TiAg2In in P2/m by PET-OMat-S (machine-learned potential) (remark: without LO-TO splitting) => highest zone-center phonon 208 cm⁻¹
Ti6CN5 in R32 by r²SCAN => formation energy -1.38 eV per atom
Sr2Ca2Bi2S in I4/mmm by HSE (remark: without LO-TO splitting) => highest zone-center phonon 390 cm⁻¹
silver phosphate in P-3m1, +1% uniaxial strain along [11-20] by GGA-PBEsol => energy relative to the unstrained cell 0.264 meV/atom, uniaxial stress, positive in tension 0.610 GPa
Al4SnSiTe2 in I-4 by DFT-LDA (remark: without LO-TO splitting) => highest zone-center phonon 432 cm⁻¹
Mg2ZrS3O in Cm by MACE-MPA-0 (machine-learned potential) => shear modulus (Hill average) 19.69 GPa, Young's modulus (Hill average) 49.39 GPa, highest zone-centre vibration of the computed cell 497.6 cm⁻¹, Poisson's ratio (Hill average) 0.254, longitudinal speed of sound in a polycrystal 4.627 km/s, transverse speed of sound in a polycrystal 2.656 km/s
antiferroelectric potassium cyanide by r²SCAN => lowest optical phonon at the zone centre (negative if imaginary) 57.34 cm⁻¹, mean electronic relative permittivity 2.026, long-wavelength refractive index (mean over directions) 1.423; vs experiment: KCN (cubic, Fm-3m): refractive index = 1.41 (at 589 nm)
ordered GaSb0.75As0.25 in P3m1 by PET-OMAD-S (machine-learned potential) => volume 27.0 Å³ per atom
gallium niobate in I-4, -1% uniaxial strain along [110] by r²SCAN => mean electronic relative permittivity 2.353, long-wavelength refractive index (mean over directions) 1.534
CdGeIn4O8 in R3m by r²SCAN => lowest optical phonon at the zone centre (negative if imaginary) 77.25 cm⁻¹, mean electronic relative permittivity 5.123, long-wavelength refractive index (mean over directions) 2.263
KLaAg2I6 in R3 by GGA-PBEsol (remark: without LO-TO splitting) => highest zone-center phonon 135 cm⁻¹
CsAlC2O6 in R-3 by PET-OMat-S (machine-learned potential) (remark: without LO-TO splitting) => highest zone-center phonon 1404 cm⁻¹
CsInC2S6 in R-3 by GGA-PBEsol => elastic Debye temperature 207.7 K
Ca2LaAgF8 in I4/mmm by r²SCAN+D4 => electron effective mass 0.62 electron masses
β-beryllium oxide, +2% uniaxial strain along [110] by HSE06+BSE => binding energy of the lowest direct exciton 0.714 eV, energy of the lowest bright exciton 8.390 eV, refractive index at 589 nm with excitons 1.755; vs experiment: unstrained BeO (bromellite (wurtzite type), P63mc): refractive index = 1.719 (at 589 nm); unstrained BeO (wurtzite, P63mc): exciton binding energy = 0.175 eV
Rb2AuCl in P4/mmm by BEEF-vdW => elastic Debye temperature 128.2 K